First-principles data

Q: What does PBEsol+DMFT at 600 K give for rhombohedral CdMnBr4 in R-3m?
A: The proportion of states on the magnetic ions at that gap's poorer edge is 0.0 %.

Q: What does PBEsol+DMFT at 600 K give for orthorhombic Na2NiS2 in Ibam (double counting: following, kelvin: 600)?
A: The proportion of states on the magnetic ions at that gap's poorer edge is 0.0 %.

Task: estimate the PBEsol+DMFT at 600 K result for tetragonal LaCuAcO4 in I4mm (double counting: following, kelvin: 600).
Answer: proportion of states on the magnetic ions at that gap's poorer edge 61 %

Task: estimate the PBEsol+DMFT at 600 K result for trigonal MnNbI6 in P312 (double counting: following, kelvin: 600).
Answer: proportion of states on the magnetic ions at that gap's poorer edge 0.0 %

Q: What does PBEsol+DMFT at 600 K give for spinel MnV2O4 (double counting: following, kelvin: 600)?
A: The proportion of states on the magnetic ions at that gap's poorer edge is 84 %.

Q: What does PBEsol+DMFT at 600 K give for α-NiS in P63/mmc (double counting: following, kelvin: 600)?
A: The proportion of states on the magnetic ions at that gap's poorer edge is 0.0 %.

Task: estimate the PBEsol+DMFT at 600 K result for tetragonal Na6PdI8 in I4/mmm.
Answer: proportion of states on the magnetic ions at that gap's poorer edge 0.0 %

Q: What does PBEsol+DMFT at 600 K give for wolframite-type NiMoO4?
A: The proportion of states on the magnetic ions at that gap's poorer edge is 5 %.

Task: estimate the PBEsol+DMFT at 600 K result for Li2FeSe2 in Ibam (double counting: following, kelvin: 600).
Answer: proportion of states on the magnetic ions at that gap's poorer edge 75 %

Q: What does PBEsol+DMFT at 600 K give for orthorhombic Mn2VO4 in Imma (double counting: following, kelvin: 600)?
A: The proportion of states on the magnetic ions at that gap's poorer edge is 84 %.

Task: estimate the PBEsol+DMFT at 600 K result for rhombohedral Cs2LiMoCl6 in R-3 (double counting: following, kelvin: 600).
Answer: proportion of states on the magnetic ions at that gap's poorer edge 0.0 %

Task: estimate the PBEsol+DMFT at 600 K result for tetragonal RbLiFeTe2 in I-4m2 (kelvin: 600).
Answer: proportion of states on the magnetic ions at that gap's poorer edge 71 %

Task: estimate the PBEsol+DMFT at 600 K result for monoclinic Sr3Cr2O8 in C2/c (double counting: following, kelvin: 600).
Answer: proportion of states on the magnetic ions at that gap's poorer edge 0.0 %

Q: What does PBEsol+DMFT at 600 K give for CrVO4-type FeVO4?
A: The proportion of states on the magnetic ions at that gap's poorer edge is 4 %.

Task: estimate the PBEsol+DMFT at 600 K result for trigonal BaCaFe4O8 in P-31m.
Answer: proportion of states on the magnetic ions at that gap's poorer edge 67 %

Task: estimate the PBEsol+DMFT at 600 K result for spinel HgCr2O4.
Answer: proportion of states on the magnetic ions at that gap's poorer edge 0.0 %

Task: estimate the PBEsol+DMFT at 600 K result for rhombohedral Ba2La2NiTe2O12 in R-3.
Answer: proportion of states on the magnetic ions at that gap's poorer edge 1 %

Task: estimate the PBEsol+DMFT at 600 K result for BaFeTeO6 in C2 (double counting: following, kelvin: 600).
Answer: proportion of states on the magnetic ions at that gap's poorer edge 41 %

Task: estimate the PBEsol+DMFT at 600 K result for tetragonal Ba2FeRuO6 in I4/mmm (double counting: following, kelvin: 600).
Answer: proportion of states on the magnetic ions at that gap's poorer edge 14 %

Q: What does PBEsol+DMFT at 600 K give for tetragonal KBaRuO4 in P4/nmm (double counting: following, kelvin: 600)?
A: The proportion of states on the magnetic ions at that gap's poorer edge is 0.0 %.

Q: What does PBEsol+DMFT at 600 K give for tetragonal Sr2MnGe2O7 in P-421m?
A: The proportion of states on the magnetic ions at that gap's poorer edge is 2 %.

Task: estimate the PBEsol+DMFT at 600 K result for orthorhombic Cs2Mn3S4 in Ibam.
Answer: proportion of states on the magnetic ions at that gap's poorer edge 45 %

Q: What does PBEsol+DMFT at 600 K give for monoclinic Li3Ni2AlO6 in C2/m (double counting: following, kelvin: 600)?
A: The proportion of states on the magnetic ions at that gap's poorer edge is 46 %.

Q: What does PBEsol+DMFT at 600 K give for monoclinic Li4CoTiO6 in C2/m?
A: The proportion of states on the magnetic ions at that gap's poorer edge is 74 %.